Computed values

Compound  Symmetry  System  Theory  Incompressibility [GPa]
Sc2Y2GaN5  R-3m  -  PBEsol  191
monoclinic Te$_2$I  C2/m  -  rev-vdW-DF2  19
orthorhombic V$_{11}$Mn  Immm  -  PET-OMat-S (machine-learned potential)  179
tetragonal Pt$_3$In  I4/mmm  -  rev-vdW-DF2  203
orthorhombic Ru$_3$Pt  Imm2  -  PBEsol  333
rhombohedral Sc$_2$SSe$_2$  R3m  -  vdW-DF2  32
orthorhombic TiSe$_5$  Cmcm  -  rev-vdW-DF2  30
Ti2NiAl3  R-3m  -  PBEsol  137
monoclinic Ca$_2$GaSe$_4$  P2$_1$/c  -  PET-OMat-S (machine-learned potential)  29
orthorhombic Zr$_2$Co$_3$NiSi$_4$  C222  -  PET-OMat-S (machine-learned potential)  169
trigonal PdRuF$_6$  P3  -  SevenNet-0 (machine-learned potential)  19
tetragonal HfTiV$_2$Pd$_{12}$  I4/mmm  -  MACE-MPA-0 (machine-learned potential)  179
rhombohedral Rh$_4$Fe  R$\bar{3}$m  -  PET-OMat-S (machine-learned potential)  174
tetragonal CsSrBi  P4/nmm  -  PBEsol  15
Ta2MoAl7Co  Cm  -  PET-OMat-S (machine-learned potential)  138
tetragonal BaIn$_2$O$_4$  I4/mmm  at the lattice parameters of SrIn$_2$O$_4$  rev-vdW-DF2  148
Y2MnAl4Ge2  I4/mmm  -  SevenNet-0 (machine-learned potential)  91
orthorhombic Nb$_2$Pd$_2$GeSi  Pmc2$_1$  -  r2SCAN  197
monoclinic Ba$_2$Ca$_2$Hg$_2$AsPBi$_2$  Cm  -  MACE-MPA-0+D3(BJ) (machine-learned potential)  41
rhombohedral Pt$_2$NiGe$_3$  R3m  -  PET-OMat-S (machine-learned potential)  121
Ti2TaW5  P42/mmc  -  PET-MAD-S 1.6 (machine-learned potential)  205
orthorhombic CoPd$_4$In  Cmmm  -  r2SCAN  161
EuMgBi2  I4/mmm  -  PBEsol  38
rhombohedral FeMn$_3$Ni$_3$  R3m  -  PET-OMat-S (machine-learned potential)  151